First-principles data

| compound | symmetry | case | method | remark | result |
|---|---|---|---|---|---|
| amorphous oxide with a metal composition of In:Ga:Zn = 4:1:1 | - | Zn atom (bonded to 4 O; 3.80 Å from the defect) at an O vacancy holding one H (charge -1; as H on metal; the missing O was bonded to 3 In and 1 Ga; nearest metals In at 2.2 Å, In at 2.2 Å, Ga at 2.6 Å, In at 2.9 Å and In at 3.0 Å) | DFT (r2SCAN) | such values missed their lab check; a learned potential made the glass; metals trap two of the electrons, and in HSE06 such forms are almost never as stable as charge +1; includes a lasting rearrangement of the glass | ⁶⁷Zn quadrupole coupling C_Q (eQV_zz/h) 29.0 MHz; EFG asymmetry parameter η 0.41 |
| polar orthorhombic (Pca21) ZrO2 | - | (111) film at 0% biaxial strain, uniform polarization reversal through the tetragonal structure | r2SCAN+rVV10 | this method missed its lab check; real films switch at far lower fields | forward intrinsic coercive field (maximum-slope estimate from the switching path) 11.0 MV/cm; E<sub>c</sub> (intrinsic, max. path slope, backward) 11.0 MV/cm |
| subsurface O interstitial in NiSi(111) (Ni/Si termination) | - | axes b < a < c, 1.3 O atoms/nm², most stable site 2.15 to 4.3 Å deep | RPBE on rescaled rev-vdW-DF2 geometries | the same calculation in rev-vdW-DF2 missed its lab check on pure metals | reaction energy for H<sub>2</sub>O(g) → O(absorbed) + H<sub>2</sub>(g) (negative if exothermic) 2.29 eV; ΔE relative to on-surface O 3.29 eV |
| amorphous SiO2 with 2.1 OSiMe3 and 2.1 OH per nm² | - | etch step (*O)3Si(OSi(CH3)3) + HCl(g) → (*O)2SiCl(OSi(CH3)3) + *OH (HCl breaking the Si-O back bond), at the Si that starts bonded to O at 1.59, O at 1.61, O at 1.65 and O at 1.65 Å, whose 1.65 Å bond breaks, 1.45 nm² cell | RPBE//r2SCAN+rVV10 | not checked against measurements; one patch of a glass that a learned potential made; one site of one small amorphous model | E<sub>ads</sub> of the reactant (negative if bound) -0.01 eV; ΔE (separated reactants → product) -0.99 eV |
| bare (0001) face of alpha-phase Al<sub>2</sub>O<sub>3</sub> | - | etch step *OH + *OH → *O + H2O(g) (H2O forming from OH and a neighbouring OH; once the site has reacted with 2 HCl), surface unit cell of 1.37 nm² | r2SCAN+rVV10 | - | interatomic O-H distance in the activated complex (bond made by the reaction) 0.99 angstrom; r(O-H) at the TS, bond broken 1.99 angstrom; O–Al separation at the saddle point (shortest of 3 bonds broken in the reaction) 1.99 angstrom; O–Al separation at the saddle point (longest of 3 bonds broken in the reaction) 3.00 angstrom; lower bound on the imaginary frequency of the transition state 112 cm^-1 |
| the reaction SiCl3I* → SiCl3* + I* on Si-terminated C54-TiSi2(111) | - | - | RPBE//rev-vdW-DF2 | not checked against measurements | reaction energy with each species adsorbed separately -0.66 eV |
| clean (0001) surface of ruthenium | - | reaction Ru(acac)2(CO)2 → C12H13O6Ru* + H* (by C-H scission; Ru(acac)2(CO)2 = bis(acetylacetonato)dicarbonylruthenium), 1.57 nm² supercell, gas pressure 10 Pa | transition-state theory on r2SCAN+rVV10 | this method missed its lab check on sticking probabilities; the adsorbed molecule has a nearly broken bond; with estimated vibrations | activation energy of the reaction from the adsorbed state, from the local Arrhenius slope at 250 °C 0.68 eV; lg(A/s⁻¹) for the forward reaction of the adsorbed reactant, T = 250 °C 12.0; log10 of the first-order rate constant for reaction of the adsorbed species, in s⁻¹, at 250 °C 5.5 |
| hydrogen-terminated 4H-SiC(0001) surface | - | neutral S atom on C's site, surface cell area 0.98 nm² | r2SCAN+rVV10 | this method missed its lab check | segregation energy from the sixth atomic layer to the second atomic layer, negative if favourable -0.67 eV; energy change on moving the atom from the sixth to the fourth layer -0.20 eV |
| amorphous In2O3 | - | O atom (of those within 4 Å) whose 1s level changes most at an O vacancy holding two H (charge 0) | r2SCAN ΔSCF | not checked against measurements; a learned potential made the glass; some sites aren't minima in HSE06; some sites include a lasting rearrangement of the glass | mean shift in O 1s core-electron binding energy (ΔCEBE) across 4 sites, measured from the oxygen average in the defect-free film -0.06 eV; O 1s chemical shift with respect to the average O 1s binding energy in the defect-free film, lowest of 4 sites -0.33 eV; highest of 4 site-resolved oxygen 1s binding-energy shifts, with the oxygen mean in the defect-free film taken as zero 0.25 eV; dispersion (1 s.d.) of oxygen 1s core-level shifts among 4 sites 0.25 eV |
| amorphous InGaZnO<sub>4</sub> with a low mass density of 4.75 g cm⁻³ | - | O atom (bonded to 2 Ga and 1 Zn at 1.81 to 1.98 Å), no defects, quench #4 | LAK on r2SCAN geometries | such values missed their lab check; a learned potential made the glass | ¹⁷O C_Q 3.95 MHz |
| Al<sub>3</sub>Lu | No. 221 | random substitution of lutetium by aluminum, concentration 23% on the lutetium sublattice, 5.8 per 100 sites overall, frozen ions, orientationally averaged | PBEsol + Kubo-Greenwood | not checked against measurements | residual electrical resistivity 42.9 μΩ cm; residual resistivity per unit defect concentration 7.4 μΩ cm per % of sites |
| Au–Bi pair (neutral atoms, isolated) | - | lowest-energy electronic solution found, vs. two non-interacting atoms | scalar-relativistic PBE0 | not checked against measurements | E<sub>int</sub> at R = 1 Å 410.5 eV; E<sub>int</sub> at R = 1.1 Å 263.8 eV |
| Mg in fcc Al (at the Σ3 (112)[1-10] STGB) | - | replacing Al, 1.28 solute atoms per nm² | r2SCAN + Landauer transport | this method missed its lab check on pure metals' clean boundaries; the solute changed the boundary's structure; may not be converged | increase in resistance-area product over the clean boundary -0.007 fΩ m²; specific resistance (resistance × area) 0.331 fΩ m²; mean probability of electron backscattering at the interface 31.9 %; Landauer G/A 0.9644 ×10¹⁵ S/m² |
| amorphous In-Ga oxide (In:Ga = 3:1) | - | In atom (bonded to 6 O at 2.09 to 2.30 Å), defect-free, quenched sample 2 | DFT (r2SCAN) | such values missed their lab check, which had only other elements; a learned potential made the glass | ¹¹⁵In nuclear quadrupole coupling constant (C_Q) 245 MHz; EFG asymmetry parameter η 0.15 |
| β-Si3N4(0001) with 6.0 NH2 and 6.0 NH per nm² | - | band of the Si-N stretch of NH2 bonded to Si (mixed with the motion of the slab's own bonds; 3 modes per cell) at the reacting site after the step N-H* + MoF6 → N-MoF5* + HF, 1.5 nm² cell | DFT (PBEsol) | the product may have lower forms | mean bond distance of the stretching bonds 1.722 angstrom |
| amorphous oxide with a metal composition of In:Ga:Zn = 1:3:6 | - | Zn atom (neighbours O at 1.90, 1.93, 1.99 and 2.06 Å; nearest metal Ga at 2.71 Å; 4.25 Å from the defect) at an O vacancy (charge +1; the missing O was bonded to 2 Ga and 2 Zn; nearest metals Ga at 1.9 Å, Zn at 2.4 Å, Zn at 2.4 Å, Ga at 2.7 Å and Ga at 3.5 Å) | LAK on r2SCAN geometries | a learned potential made the glass; this form is never the stable one in HSE06 | s-like net spin within the atom's PAW radius 0.001 electrons; atomic p spin population (PAW sphere) 0.002 electrons; d-orbital spin population in the atom's PAW sphere 0.002 electrons |
| B–O scission by HF(aq) + H<sub>3</sub>O⁺(aq) in borosilicate glass modeled as the BF<sub>2</sub>–OSi(OH)<sub>3</sub> cluster | - | explicit solvation by 3 extra waters, 1 molar etchant in preassociated form, associative channel | r2SCAN-D4/SMD//B3LYP-D4 | this method missed its lab check; rough, as its top isn't a saddle | largest free energy barrier at 25 °C measured from the reactants or any preceding minimum 65.4 kJ mol⁻¹; log10 k (Eyring, per bond, k in s⁻¹, 25 °C, 1 M preassociated etchant) 1.3 |
| gas-phase reaction SnBr2 → SnBr + Br | - | - | a collision-limit estimate on PBE0-D3(BJ) | not checked against measurements; spin-orbit coupling is treated only roughly | log10 k<sub>∞</sub> (s⁻¹), upper bound, 200 °C -20.0; log10 k<sub>∞</sub> (s⁻¹), upper bound, 300 °C -13.8; log10 k<sub>∞</sub> (s⁻¹), upper bound, 400 °C -9.4 |
| gaseous ReF4 | - | name: rhenium tetrafluoride | ωB97M-V without VV10//ωB97X-D3(BJ) | not checked against measurements | mean static electronic polarisability 5.96 Å3 |
| H–Xe pair (neutral atoms, isolated) | - | lowest-lying state found, central collision (b = 0), energy in the centre-of-mass frame | scalar-relativistic CCSD(T) | not checked against measurements | turning-point distance for a collision energy of 1000 eV 0.2114 angstrom; turning-point distance for a collision energy of 3000 eV 0.1126 angstrom |
| Ga dangling bond (backed by three As) with added H near the interface of HfO2 on GaAs(110) | - | d = 0.9 Å into GaAs, measured from interface 1 (HfO<sub>2</sub> on the upper (110) face of GaAs) | hybrid DFT (HSE06) | one site in one model | net spin polarization N↑ − N↓ in charge state -2 0.00 μ_B |
| single Mo interstitial in amorphous SiO<sub>2</sub> containing one OH group for every six Si atoms | - | lowest-energy site per supercell, averaged over supercells | r2SCAN+rVV10 on r2SCAN geometries | not checked against measurements; the glass is a bond-switching model | trap level E<sub>t</sub> − E<sub>v</sub> (2+/3+) 0.45 eV; trap level E<sub>t</sub> − E<sub>v</sub> (+/2+) 1.66 eV; trap level E<sub>t</sub> − E<sub>v</sub> (0/+) 3.17 eV |
| perovskite-phase SrTiO<sub>3</sub> with 2 scandium substituted for titanium and 1 oxygen vacancy for every 8 formula units | - | stress-free P1 cell, most stable ordering found, pseudocubic frame with a ≤ b ≤ c | r2SCAN+rVV10 | not checked against measurements; omits the quantum motion that keeps real SrTiO3 non-polar; includes local shifts around the defects | average Ti polar off-centering along a 0.050 angstrom; avg. Ti polar shift ∥ b 0.034 angstrom; average c-axis polar displacement of titanium atoms 0.020 angstrom |
| clean Si(001)-2×1 | - | reaction AsH3(g) → AsH2* + H* (dissociative adsorption; AsH2 goes to the Si atom and H to the Ge atom) at neighbouring atoms of two dimers in one row (bare Si and bare Ge), 2.36 nm² cell | RPBE//r2SCAN+rVV10 | not checked against measurements; a state with two lone dangling bonds may have a lower, spin-polarized form | reaction energy ΔE, separated reactants → product -1.06 eV |
| hydroxylated monoclinic HfO2(-111), with 2.3 terminal OH and 2.3 bridging OH per nm² | - | reaction O-H* + AlEt3 → O-AlEt2* + C2H6 (first ligand exchange), 1.31 nm² cell | ωB97M-V//r2SCAN+rVV10 | not checked against measurements; includes a rearrangement after desorption; other bonds change too | product desorption energy -0.52 eV |
| Si(100)-(2×1), with one OH and one H on each dimer, and every OH on the same side of the row | - | band of the antisymmetric Si-O stretch of O bonded to two Si (one mode per cell) at the reacting site after the step O-H* + SiMe3(NMe2) → O-SiMe3* + HNMe2, 1.2 nm² cell | r2SCAN+rVV10 | not checked against measurements; this method's intensities are noisy on Si and Ge, and weak ones by twofold or more; the product may have lower forms | per-cell infrared absorption intensity for light polarized normal to the surface 230 km/mol |
| clean (111) surface of copper | - | reaction Ru(EtCp)2 → C14H17Ru* + H* (by C-H scission; Ru(EtCp)2 = bis(ethylcyclopentadienyl)ruthenium) at a full inhibitor layer of acetylacetone (enol) (bound by Hacac → C5H7O2* + ½ H2; 2.7 per nm²), 1.48 nm² surface unit cell | optB88-vdW//r2SCAN+rVV10 | not checked against measurements; the inhibitors move aside, over an unknown barrier | final-state energy with products adsorbed, relative to reactants at infinite separation 0.62 eV |
| the gas-phase reaction GaH2I → GaH2 + I | - | - | a collision-limit estimate on PBE0-D3(BJ) | not checked against measurements | log10 k<sub>∞</sub> (s⁻¹), upper bound, 200 °C -18.8; log10 k<sub>∞</sub> (s⁻¹), upper bound, 300 °C -12.8; log10 k<sub>∞</sub> (s⁻¹), upper bound, 400 °C -8.5 |
| wurtzite ZnO with Mg on 66.7% of the cation sites | - | (0001) film at +2% biaxial strain, one quasi-random Mg32Zn16O48 cell | DFT (r2SCAN) | not checked against measurements | cell parameter a 3.328 angstrom; unit-cell dimension along the c axis 4.974 angstrom |
| Cl substituting for C in a Ti<sub>3</sub>AlC(001)/monoclinic HfO<sub>2</sub>(001)/Ti<sub>3</sub>AlC(001) stack | - | 0.8 Å into the electrode, measured from interface 1, bonded to 6×Ti, 7.5×10¹³/cm² | DFT (PBEsol) | one site in one model; the defect moves or rebonds away from this site; includes a wider rearrangement of the stack; the oxide holds a little charge at the Fermi level; only its sign was checked against measurements | ΔSBH for electrons (positive = increase in effective work function) 0.01 eV |
| SiF<sub>2</sub> on Si-terminated tetragonal WSi<sub>2</sub>(112) | - | - | optB88-vdW//rev-vdW-DF2 | the same calculation in rev-vdW-DF2 missed its lab check on binding energies | free energy of adsorption with harmonic vibrational contributions at 200 °C and 10 Pa -0.51 eV; free energy of adsorption with harmonic vibrational contributions at 300 °C and 10 Pa -0.25 eV; free energy of adsorption with harmonic vibrational contributions at 400 °C and 10 Pa 0.01 eV |
| adsorbed RhCl(CO)<sub>2</sub> on Rh(111) with preadsorbed CH<sub>3</sub> at 6.0 per nm² | - | 1.01 nm² surface supercell | rev-vdW-DF2 | the search may have missed a lower arrangement of the layer | q<sub>Bader</sub>(ads) -0.51 e; adsorption-induced work function shift Δφ 0.65 eV; highest adsorbate normal-mode frequency (harmonic approximation) 1987 cm^-1 |